Compound  System  Functional  Remark  Result
bare Ge(100), with buckled dimers (p(2×2))  etch step NF3(g) → F (on 1 Ge) + NF2 (on 1 Ge) (NF3 breaking its N-F bond), 1.28 nm² cell  RPBE//r2SCAN+rVV10  not checked against measurements  adsorption energy E_ads prior to reaction, with negative values for exothermic adsorption 0.18 eV; product energy with respect to the separated reactants -2.49 eV
OH-terminated α-cristobalite SiO2(101) (4.9 single silanols/nm²)  etch step (*CH2)(*O)2SiF + CH3F(g) → (*O)2SiF2 + *CH2(CH3) (CH3F breaking the Si-C back bond; CH2 in place of one of the site's O neighbours), 1.63 nm² cell  ωB97M-V//r2SCAN+rVV10 with a CCSD(T) cluster correction  not checked against measurements  adsorption energy E_ads prior to reaction, with negative values for exothermic adsorption -0.33 eV
Cl-covered Si(001)-2×1, strained by −1.5% in its plane  reaction GeH4(g) + Cl* → H* + GeH3Cl(g) (exchange with a surface group; the two bonds swap partners) at a surface Si atom, 2.29 nm² cell  ωB97M-V//r2SCAN+rVV10  not checked against measurements  E_ads of the unreacted molecule (negative = bound) -0.16 eV; energy of reaction between isolated reactants and isolated products 0.23 eV; pre-desorption reaction energy, from separated reactants to adsorbed products 0.18 eV
(0001) surface of β-Si3N4 terminated by NH2 (6.0 nm⁻²) and NH (6.0 nm⁻²)  etch step (*N)2(*NH)SiBr + H2O(g) → (*N)2SiBr(OH)···*NH2 (H2O adding across the Si-N back bond (to *NH)), 1.50 nm² cell  RPBE//r2SCAN+rVV10  not checked against measurements  adsorption energy ΔE_ads of the unreacted species (more negative = more strongly bound) -0.05 eV
pristine monoclinic ZrO2(-111)  etch step CH2F2(g) → CH2F (on 1 O) + F (on 1 Zr) (CH2F2 breaking its C-F bond), 1.33 nm² cell  r2SCAN+rVV10  not checked against measurements  adsorption energy ΔE_ads of the unreacted species (more negative = more strongly bound) -0.84 eV; energy of reaction (infinitely separated reactants to product) -2.13 eV
unpassivated, adsorbate-free Ge(001) surface, 2×1  reaction BH3(g) → BH2* + H* (dissociative adsorption; BH2 goes to the Sn atom and H to the Ge atom) at the two atoms of one dimer (bare Ge and bare Sn), 2.56 nm² cell  rev-vdW-DF2//r2SCAN+rVV10  not checked against measurements; the adsorbed state is at another site  E_ads of the unreacted molecule (negative = bound) -1.18 eV
hydroxyl-covered β-Ga2O3(010) surface bearing 5.8 terminal and 5.8 bridging OH groups nm⁻²  reaction O-H* + Sn(tBu)(NMe2)3 → O-Sn(tBu)(NMe2)2* + HNMe2 (first ligand exchange), 1.37 nm² cell  HSE06-D3(BJ)//r2SCAN+rVV10  not checked against measurements  E_ads of the unreacted molecule (negative = bound) -1.40 eV; ΔE_rxn from the separated reactants to the separated products, at the most favourable site found -1.47 eV
amorphous InGaZnO4 with 6.9 OH per nm²  reaction O-In(acac)2* + H2O → O-In(OH)(acac)* + Hacac (co-reactant's ligand exchange; following O-H* + In(acac)3 → O-In(acac)2* + Hacac; the grafted In is bonded to two O of the surface), 1.16 nm² cell  r2SCAN+rVV10  not checked against measurements; one patch of a glass that a learned potential made  E_ads of the unreacted molecule (negative = bound) -0.96 eV; energy of reaction between isolated reactants and isolated products 1.29 eV; ΔE_rxn from the separated reactants to the separated products, at the most favourable site found 0.98 eV; pre-desorption reaction energy, from separated reactants to adsorbed products 0.03 eV; desorption energy E_des (gaseous product) 1.26 eV